Calculated properties

LAK on r2SCAN geometries gives a Ga atom (neighbours O at 1.78, 1.86 and 1.89 Å; nearest metal In at 2.89 Å; 1.71 Å from the defect) with the most spin in its sphere at an O vacancy (charge +1; the missing O was bonded to 1 In and 2 Ga; nearest metals Ga at 1.7 Å, In at 1.8 Å, Ga at 2.5 Å, Zn at 3.4 Å and In at 3.4 Å) in InGaZnO₄ in a low-density amorphous state at 5.53 g/cm³ (remark: not checked against measurements; a learned potential made the glass; the isotropic part lacks core polarization; this form is never the stable one in HSE06) a ⁶⁹Ga isotropic HFC constant of 1196 MHz, a ⁶⁹Ga principal hyperfine coupling (smallest in magnitude) of 1131 MHz, a ⁶⁹Ga hyperfine tensor eigenvalue of second-largest magnitude of 1133 MHz and a largest-magnitude ⁶⁹Ga A-tensor principal component of 1323 MHz.

LAK on r2SCAN geometries gives an In atom (neighbours O at 2.15, 2.16, 2.18, 2.22 and 2.61 Å; H at 1.90 Å; nearest metal In at 3.06 Å; 1.9 Å from the defect) at an O vacancy holding one H (charge +1; as H on metal; the missing O was bonded to 3 In; nearest metals In at 2.1 Å, In at 2.3 Å, In at 2.4 Å, In at 2.9 Å and Zn at 3.2 Å) in amorphous indium gallium zinc oxide with an atomic ratio of In:Ga:Zn = 10:1:1 (remark: such values missed their lab check, which had only other elements; a learned potential made the glass) an indium-115 quadrupolar coupling C_Q of 222 MHz and a quadrupole asymmetry parameter η of 0.74.

DFT-PBEsol gives Gd/Ta co-substituted Pca2₁ Hf₀.₅Zr₀.₅O₂ (Gd on 3.12% of cation sites, Ta on 3.12% of cation sites) (zero stress, single Hf₁₅Zr₁₅GdTaO₆₄ SQS, homogeneous polarization switching via the tetragonal phase) (remark: the same calculation in r2SCAN+rVV10 missed its lab check; real films switch at far lower fields) an intrinsic coercive field from max. dE/dP along the path, forward switching of 13.2 MV/cm and a theoretical intrinsic coercivity from the steepest slope of the polarization-reversal path, backward of 13.2 MV/cm.

rev-vdW-DF2 predicts that an ordered monolayer of the amine C18H39N (R-NH2 → RNH2*, R = octadecyl) on pristine (0001) facet of Co (coverage 4.76 molecules nm⁻², 1 per surface cell) (remark: this kind of calculation missed its lab check) has a film thickness from the topmost atom of the uncoated substrate to the topmost atom of the monolayer, ignoring hydrogen of 21.3 Å.

HSE06 on r2SCAN geometries gives an O atom (neighbours In at 2.07 Å (which has 3 O), Zn at 2.09 Å (4 O), In at 2.12 Å (5 O), In at 2.23 Å (6 O); 3.03 Å from the defect) at an O vacancy (charge +1; the missing O was bonded to 2 In and 1 Zn; nearest metals In at 1.5 Å, In at 2.5 Å, Zn at 2.7 Å, Ga at 3.2 Å and In at 3.5 Å) in amorphous indium gallium zinc oxide with an atomic ratio of In:Ga:Zn = 3:1:1 (remark: a learned potential made the glass; this form is never the stable one in HSE06) a spin-up minus spin-down s-electron count in the atomic PAW sphere of 0.007 electrons and an α minus β p-electron population in the atom's PAW sphere of 0.073 electrons.

PBE0-D3(BJ)/SMD//B3LYP-D4 predicts that the aqueous cleavage of the B-O bond of BF2-OSi(OH)3 (a cluster model of borosilicate glass) by water (helped by H3PO4) (3 further explicit waters, etchant at 1 mol/L, associative path) (remark: this method missed its lab check; in ωB97M-V/SMD it lies below a neighboring minimum, so is no barrier from that side) has a Gibbs energy ΔG at 25 °C of transition state 2 (2 hydrogen transfers) referenced to infinitely separated reactants of -23.2 kJ mol⁻¹.

PBEsol on r2SCAN+rVV10 geometries gives (Ga, F) co-substituted perovskite SrHfO₃ (1 Ga on Hf sites and 1 F on O sites per 8 formula units) (most stable configuration found, fully relaxed, P1 symmetry, pseudocubic a ≤ b ≤ c) (remark: this method missed its lab check) a high-frequency dielectric constant along a of 4.36, an ε∞ (E ∥ b) of 4.37 and an ε∞ along c of 4.28.

ωB97M-V//r2SCAN+rVV10 gives SiPh(OMe)3 adsorbed on amorphous Al2O3 with 7.2 OH per nm² (molecularly adsorbed at 0.45 per nm²) (remark: not checked against measurements; one small patch, and a learned potential made the glass; the surface is metastable, as it has a lower form) an Ead (negative values indicate attraction to the surface) of -1.79 eV.

hybrid DFT (HSE06) gives Oᵢ–Oᵢ in β-trisilicon tetranitride (charge state -1, total spin 1/2, approximate point group C1) a N↑ − N↓ summed over all N atoms of 0.88 electrons, a N↑ − N↓ summed over all O atoms of 0.08 electrons and a N↑ − N↓ summed over all Si atoms of 0.04 electrons.

r2SCAN ΔSCF on r2SCAN+rVV10 geometries gives a C atom (in C2H3O; bonded to 3 H and C) of reacted acetic acid (split into C2H3O (on Al and Ni) and OH (on Al and Ni)) on clean NiAl(110) (at a coverage of 1.08/nm²) (remark: its lab check passed, but had no case like this; other products may be lower) a C 1s core-electron binding energy (CEBE) from EF on a scale anchored to one measured line of 284.84 eV.

PBE0-D3(BJ)//ωB97X-D3(BJ) gives the gas-phase dissociative ionization e⁻ + HfCpH2 → HfH2 + Cp⁺ + 2 e⁻ (remark: not checked against measurements) a reaction threshold energy from thermochemistry at 0 K of 13.01 eV.

r2SCAN+rVV10 + spin-orbit coupling gives isolated zirconium adatom on an unsupported 2H-MoS₂ monolayer (remark: such values missed their lab check) a trap level Et − Ev (2+/+) of 0.16 eV, a trap depth Ec − Et (2+/+) of 1.57 eV and a (+2/+1) charge transition level relative to the vacuum level of -5.97 eV.

B2GP-PLYP-D3(BJ)//ωB97X-D3(BJ) gives gaseous Ru(OAc) (name: (acetato)ruthenium) an E_elec(S = 1/2) − E_elec(S = 3/2) of 0.49 eV.

spin-polarized r2SCAN+rVV10 on geometries relaxed without spin predicts that a short-circuited metal-insulator-metal stack of hexagonal wurtzite AlN(0001) with LaO-terminated LaNiO₃(001) on both sides (monodomain film of 8 cation layers, LaNiO₃ in the cubic perovskite structure strained to match it, abrupt interfaces) (remark: the same calculation in r2SCAN+rVV10 missed its lab check; an electrode reconstructed; a band edge is near the Fermi level in r2SCAN+rVV10, so carriers may spill into the film; includes any change in the interface's bonding) has a change in electron Schottky barrier height on polarization reversal (P away from minus toward the electrode) of 4.45 eV.

RPBE gives a Si dangling bond (backed by three Si) near the interface of HfSiO4 on Si(001) (0.6 Å into the Si from interface 1, the upper (001) face of Si against HfSiO4, total charge 0, reaction: Si• + H2O → Si-OH + H) (remark: one path at one site in one model; the released atom ends up bonded, not free; an end point may not be fully relaxed; more than one step, with one saddle converged; the path dips below its start; the reactants have a lower arrangement; not checked against measurements) an ETS − EIS of 0.47 eV.

LAK on r2SCAN geometries gives an H on metal at an O vacancy holding one H (charge +1) in amorphous indium gallium zinc oxide with an atomic ratio of In:Ga:Zn = 2:1:3 (remark: such values missed their lab check, which had only other elements; a learned potential made the glass) a ²H quadrupole coupling e²qQ/h (C_Q), average magnitude over 6 sites of 0.054 MHz, a smallest ²H NMR quadrupolar coupling magnitude C_Q in a set of 6 sites of 0.037 MHz, a ²H nuclear quadrupole coupling constant C_Q (absolute value, maximum over 6 sites) of 0.068 MHz and a 1σ spread in the magnitude of C_Q(²H) across 6 sites of 0.013 MHz.